O2-LiCoO₂; DFT-HSE06; computed direct band gap: 4.33 eV
cubic Na₂S; derived from G0W0 with the Bethe-Salpeter equation (from r²SCAN); computed absolute deviation of the optical gap from 5.2 eV: 0.88 eV
Ba2CuIrO6 (I4/m); DFT-r2SCAN; density: 7.81 g/cc; decomposition energy ΔE_d (compound minus competing phases): 12 meV atom⁻¹; cohesive energy: 5.01 eV per atom
calcite-type VBO₃, start: HSE06; DFT (HSE06); bandgap of the HSE06 calculation used as input to G0W0: 2.83 eV
YOBr (P4/nmm); r²SCAN+rVV10; computed direct band gap: 4.90 eV
FeGaS₃ (Cm); r²SCAN+rVV10; atomic volume: 21.2 Å³/atom
Mn2Fe2NiZn (P4/nmm); DFT-r2SCAN; formation enthalpy: -0.08 eV per atom
CaMg(PO4)F (C2/c); DFT-r2SCAN; total magnetic moment per atom: 0.00 μ_B/atom
NaCu2TaSe4 (I-42m); vdW-DF-cx; density: 5.87 g/cc; decomposition energy ΔE_d (compound minus competing phases): 82 meV atom⁻¹
Zn3V4(PO4)6 (P-1); r²SCAN+U; formation enthalpy: -2.46 eV per atom
triclinic SmBO₃; DFT-PBE; formation enthalpy: -3.05 eV per atom
CoO2 (I-42d); r²SCAN+U+rVV10; maximum magnetic moment on an individual atom: 2.79 μB; saturation magnetization: 0.00 T; energy change from FM to the most stable non-FM ordering: -596.8 meV per magnetic atom